With HISS, we obtain for near-interface oxygen vacancy in a-SiO2/a-InGaZnO4, structural model 2 (1.7 Å from interface 1 on the amorphous SiO2 side) (remark: one site in one model; a metastable level in HSE06; a nearby site is lower; a lower state of another sort isn't counted; includes a wider rearrangement of the stack; the same calculation in HSE06 missed its lab check) a transition level above valence band of amorphous InGaZnO4 (+2/+1) of 3.13 eV and a transition level above valence band of amorphous InGaZnO4 (+1/0) of 2.62 eV.
Calculations on the gas-phase reaction SnFCl3 → SnFCl2 + Cl with ωB97M(2)//PBE0-D3(BJ) yield a bond dissociation enthalpy at 298 K of 352.8 kJ/mol.
Calculations on ZrSi2 (Cmcm) (r2SCAN structure, axes c < a < b) with LAK + Boltzmann transport with a constant mean free path (remark: the same calculation in r2SCAN missed its lab check; so anisotropic that a polycrystal's value can lie far from the mean) yield an apparent carrier density from the size of the mean Hall coefficient at 295 K of 0.427 ×10²² cm⁻³ and a Hall mobility at 295 K per nm of mean free path of 6.03 cm²/(V s).
With DD-RSH-CAM, we obtain for Ru on Ge's site in alpha-GeSe (Pnma) (remark: less sure for a partly filled d or f shell; a charge may not be stable) a transition level above valence band (0/-1) of 1.00 eV, a transition level below conduction band (0/-1) of 0.30 eV, a transition level above valence band (-1/-2) of 1.13 eV and a transition level below conduction band (-1/-2) of 0.16 eV.
Calculations on the gas-phase dissociation CoO(OH)2⁺ (rearranged) → CoO(OH) + OH⁺ with ωB97M-V//ωB97X-D3(BJ) (remark: not checked against measurements; the double hybrid and the other functionals disagree; unsure, as CCSD(T) disagrees; spin-contaminated) yield a dissociation energy at 0 K of 5.62 eV.
With r2SCAN+rVV10, we obtain for polar orthorhombic (Pca21) HfO2 with Sn on 6.25% of the cation sites ((111) film at 0% biaxial strain, one quasi-random Hf30Sn2O64 cell, single domain, axis 1 the long one and 3 along the polarization as counted from fluorite) (remark: not checked against measurements) an elastic constant C11 of 381 GPa, an elastic constant C22 of 413 GPa, an elastic constant C33 of 401 GPa, an elastic constant C23 of 130 GPa, an elastic constant C13 of 105 GPa and an elastic constant C12 of 147 GPa.
With HSE06 on r2SCAN geometries, we obtain for Si-site Al impurity at the 90-degree Shockley partial dislocation in Si (Fd-3m) (Burgers vector 1/6⟨112⟩, line along ⟨110⟩, glide plane (111), core structure: glide set, with the double-period reconstruction, one defect per 15.4 Å of line) (remark: the same calculation in r2SCAN missed its lab check) a binding energy to the dislocation (positive if they attract, charge -1) of 0.51 eV.
Calculations on an F atom (bonded to Cl, and to Hf of the surface) of intact adsorbed ClF3 on hydroxyl-covered monoclinic HfO2(-111) with OH densities of 2.3 nm⁻² (terminal) and 2.3 nm⁻² (bridging) (surface concentration Γ = 0.76 nm⁻²) with r2SCAN ΔSCF on r2SCAN+rVV10 geometries (remark: its lab check passed, but had no case like this; partly dissociated, with a bond stretched by over 18%; at best metastable, as a reacted form is lower; less sure, as electrons probably drifted into a level that the hole pulls down) yield a core-level F 1s binding energy (from the vacuum level of the adsorbate-free surface, calibrated to one measured line) of 690.91 eV.
Calculations on Si–Si bond rupture in aqueous medium with F⁻ as the etching species (silicon represented by the cluster Si(SiH3)(OH)2–SiH3) (3 additional explicit water molecules, 1 M etchant, associative mechanism) with DLPNO-CCSD(T)/CBS//B3LYP-D4 plus ωB97M-V/SMD solvation (remark: this method missed its lab check) yield a Gibbs energy of the reactant complex relative to the separated reactants (25 °C) of 20.1 kJ/mol, a Gibbs energy of the first transition state relative to the separated reactants (Si-F forms, 25 °C) of 47.7 kJ/mol, a Gibbs energy of the first intermediate relative to the separated reactants (adduct, 25 °C) of 32.2 kJ/mol, a Gibbs energy of the second transition state relative to the separated reactants (Si-Si breaks, 25 °C) of 50.5 kJ/mol, a Gibbs energy of the second intermediate relative to the separated reactants (with the bond broken and a new group on the center, 25 °C) of 28.9 kJ/mol and a Gibbs energy of the third transition state relative to the separated reactants (H transfer, 25 °C) of 31.3 kJ/mol.
Calculations on the reaction O-H* + GaEt3 → O-GaEt2* + C2H6 (first ligand exchange) on hydroxylated β-Ga2O3(010) surface (5.8 terminal OH nm⁻², 5.8 bridging OH nm⁻²) (1.37 nm² slab cell) with r2SCAN+rVV10 yield a Bader charge of the reacting H atom at the transition state of 0.45 e, a Bader charge of the reacting Ga atom at the transition state of 1.42 e and a Bader charge of the reacting C atom at the transition state of -0.43 e.
Calculations on interstitial Li in alpha-SnO (P4/nmm) with HSE06 yield a distance from the Li atom to its nearest neighbour, O (charge +1) of 2.14 Å.
With PBEsol, we obtain for the Σ55 (9-52)[11-2] symmetric tilt grain boundary in bcc Mo (remark: not checked against measurements) a work of separation of 4.74 J/m².
Calculations on an In atom (bonded to 6 O at 2.11 to 2.34 Å) in a-InGaZnO (In:Ga:Zn = 4:2:3) (no defects, quench #3) with r2SCAN with semicore states (remark: such values missed their lab check, which had only other elements; a learned potential made the glass) yield a quadrupole coupling C_Q of ¹¹⁵In of -255 MHz.
With ωB97M-V//ωB97X-D3(BJ), we obtain for gaseous SnF(dmamp) (name: (1-dimethylamino-2-methyl-2-propoxo)fluorotin) a Sn 5p share of the extra electron's orbital in the rearranged anion of 89 %, a O 2p share of the extra electron's orbital in the rearranged anion of 4 % and a root-mean-square radius of the extra electron's orbital in the rearranged anion of 2.2 Å.
With scalar-relativistic r2SCAN, we obtain for an isolated pair of neutral K and Xe atoms (lowest electronic state found, positive if the Xe end is positive) a dipole moment (2 Å apart) of -0.06 D, a dipole moment (2.2 Å apart) of 1.04 D, a dipole moment (2.4 Å apart) of 1.87 D, a dipole moment (2.6 Å apart) of 2.39 D, a dipole moment (2.8 Å apart) of 2.63 D and a dipole moment (3 Å apart) of 2.67 D.
With transition-state theory on r2SCAN+rVV10, we obtain for the reaction O-H* + HfCl4 → O-HfCl3* + HCl (first ligand exchange) on hydroxylated α-Al2O3(0001) surface (15.3 bridging OH nm⁻²) (1.37 nm² slab cell) (remark: this method missed its lab check on barriers) a log10 of the rate constant of crossing the barrier in s⁻¹ (from the adsorbed state, 100 °C) of 0.2, a log10 of the rate constant of crossing the barrier in s⁻¹ (from the adsorbed state, 200 °C) of 3.0, a log10 of the rate constant of crossing the barrier in s⁻¹ (from the adsorbed state, 300 °C) of 4.8 and a log10 of the rate constant of crossing the barrier in s⁻¹ (from the adsorbed state, 400 °C) of 6.0.
With harmonic transition-state theory on r2SCAN+rVV10//rev-vdW-DF2, we obtain for the reaction Ti(C2H4)(CH3)Cl2* → Ti(CH3)Cl2* + C2H4* on Al-terminated γ-TiAl(110) (remark: the same calculation in rev-vdW-DF2 missed its lab check on barriers; the slab's lower magnetic state isn't used) a log10 of the forward rate constant in s⁻¹ (200 °C) of 5.8, a log10 of the forward rate constant in s⁻¹ (300 °C) of 7.1 and a log10 of the forward rate constant in s⁻¹ (400 °C) of 8.0.
Calculations on the reaction RuO4 → RuO3* + O* at a full inhibitor layer of HCOOH (bound by HCOOH → CHO2* + ½ H2; 6.7 per nm²) on bare Cu(111) surface (lateral cell area: 1.48 nm²) with optB88-vdW//r2SCAN+rVV10 (remark: not checked against measurements; a surface atom is drawn up, over an unknown barrier; the inhibitors move aside, over an unknown barrier) yield a reaction energy (from the separated reactants to the adsorbed products) of -0.78 eV.
Calculations on the gas-phase reaction CH3CH2CH2CH2CH3 → CH3CH2CH2CHCH2 + H2 with CCSD(T)//PBE0-D3(BJ) (remark: not checked against measurements) yield a reaction enthalpy at 298 K of 127.0 kJ/mol.
With r2SCAN, we obtain for an Y dopant on a Hf site (Y(Hf)) in Hf1 O4 Zr1 (Pc) (net spin moment: 1 μB for charge 0, 0 μB for charge -1) (remark: the same atoms are lower as another defect; the host also self-traps holes; from an extrapolated curve; such barriers missed their lab check, and real ones can be far lower) a classical capture barrier from the configuration-coordinate curves (hole capture at charge -1) of 0.18 eV and a Marcus capture barrier (hole capture at charge -1) of 0.20 eV.
With RPBE//rev-vdW-DF2, we obtain for the reaction Ru(Me-amd)* → Ru* + Me-amd* on Ru(10-15) (Me-amd: N,N'-dimethylacetamidinate) (remark: this method puts whole depositions too far uphill) a reaction energy (each species adsorbed separately) of -0.17 eV.
With HSE06, we obtain for a S dopant on a Si site (S(Si)) in 4H-SiC (at the k site of Si, total magnetic moment 1 μ_B for q = +1 and 0 μ_B for q = 0) (remark: the same atoms are lower as another defect; such barriers missed their lab check, and real ones can be far lower) a classical capture barrier from the configuration-coordinate curves (electron capture at charge +1) of 0.19 eV, a Marcus capture barrier (electron capture at charge +1) of 0.15 eV, a classical capture barrier from the configuration-coordinate curves (hole capture at charge 0) of 1.96 eV and a Marcus capture barrier (hole capture at charge 0) of 1.79 eV.
Calculations on gaseous SbI3 (name: antimony triiodide) with binary-encounter-Bethe (BEB) theory on Hartree-Fock orbitals with an ωB97M-V threshold (remark: not checked against measurements) yield a total electron-impact ionization cross section at 10 eV of 0.265 Å², a total electron-impact ionization cross section at 12 eV of 2.27 Å², a total electron-impact ionization cross section at 15 eV of 6.33 Å², a total electron-impact ionization cross section at 20 eV of 11.5 Å², a total electron-impact ionization cross section at 30 eV of 17.1 Å² and a total electron-impact ionization cross section at 50 eV of 19.9 Å².
Calculations on the Cu(111)/double-layer graphene coincidence interface containing Bi (solute density one per 0.66 nm², 12:13 coincidence cell, 16.1° rotation, graphene strained by -1.5% and -1.5%) with RPBE+D4 (remark: the same calculation in r2SCAN missed its lab check; an idealized interface, with no sites tried inside the graphene) yield a Rice-Wang change in the work of separation per solute atom (negative if embrittling) (solute on the Cu fracture surface) of -0.53 eV.
Calculations on the intrinsic stacking fault on (111) in a random diamond-cubic Si0.917Ge0.083 alloy (before any segregation) with HSE06 on r2SCAN geometries (remark: the same calculation in r2SCAN missed its lab check) yield a fault energy of 52.6 mJ/m².
Calculations on a free pair of neutral titanium and silver atoms (lowest-energy electronic solution found, vs. two non-interacting atoms) with scalar-relativistic r2SCAN (remark: not checked against measurements) yield an interaction energy (0.6 Å apart) of 993.0 eV, an interaction energy (0.7 Å apart) of 557.8 eV and an interaction energy (0.8 Å apart) of 325.1 eV.
With PBEsol on rescaled r2SCAN geometries (VASP), we obtain for Ca on Al's site at the intrinsic stacking fault on (111) in Al (Fm-3m) (remark: not checked against measurements) a segregation energy (on the site nearest the fault plane, negative if bound) of -0.210 eV.
Calculations on a surface O atom (bonded to Si, and to Si of the adsorbate; 0.8 Å below the adsorbate-free surface's top heavy atom) beside reacted Si(nPr)Cl3 (split into C3H7Cl2Si (on O) and Cl (on Si)) on dehydrated a-SiO2 surface carrying free OH groups (1.4 per nm²) alongside strained, exposed Si atoms (surface concentration Γ = 0.69 nm⁻²) with r2SCAN on r2SCAN+rVV10 geometries (remark: one small patch, and a learned potential made the glass; the surface is metastable, as it has a lower form; other products may be lower) yield a Bader charge of O (ground state) of -1.62 e and a Bader charge of O (with the core hole, counting its charge) of -0.92 e.
Calculations on the reaction Ru(EtCp)2 → C14H17Ru* + H* (by C-H scission; Ru(EtCp)2 = bis(ethylcyclopentadienyl)ruthenium) on amorphous MoO3 with 4.1 OH per nm² (a model of molybdenum's native oxide) (1.46 nm² cell) with optB88-vdW//r2SCAN+rVV10 (remark: r2SCAN+rVV10 missed its lab check on barriers; a lower path may exist; an electron probably moves on adsorption; its electronic state is in doubt; one patch of a glass that a learned potential made; the adsorbed molecule is an ion) yield an activation barrier (from the adsorbed state) of 1.51 eV.
With scalar-relativistic r2SCAN, we obtain for a free pair of neutral selenium and cadmium atoms (lowest-energy electronic solution found, vs. two non-interacting atoms) (remark: not checked against measurements) an interaction energy (0.7 Å apart) of 790.1 eV, an interaction energy (0.8 Å apart) of 486.5 eV, an interaction energy (0.9 Å apart) of 297.4 eV, an interaction energy (1 Å apart) of 181.8 eV, an interaction energy (1.1 Å apart) of 112.8 eV and an interaction energy (1.2 Å apart) of 71.11 eV.
With LAK on r2SCAN geometries, we obtain for an O atom (bonded to 1 Ga and 2 Zn; to 1 In, 1 Ga and 1 Zn without the defect; 3.02 Å from the defect) at interstitial H (charge -1; as a hydroxyl; nearest metals Zn at 2.4 Å, Ga at 2.5 Å, In at 2.7 Å, In at 2.7 Å and In at 2.7 Å) in a-InGaZnO (In:Ga:Zn = 2:1:3) (remark: such values missed their lab check; a learned potential made the glass; metals trap two of the electrons, and in HSE06 such forms are almost never as stable as charge +1; includes a lasting rearrangement of the glass) a quadrupole coupling C_Q of ¹⁷O of -1.56 MHz.
Calculations on the aqueous conversion of [In(C2O4)(OH)(H2O)3] (octahedral, singlet, ligand bound by 2 carboxyl O) to [In(C2O4)(OH)(H2O)4] (pentagonal bipyramidal, singlet, ligand bound by 2 carboxyl O) (balanced by liquid water; ligand, in any protonation state: oxalate) with r2SCAN-D4/SMD//B3LYP-D4 with no outer waters (remark: not checked against measurements) yield a standard Gibbs energy change at 25 °C of 11.8 kJ/mol.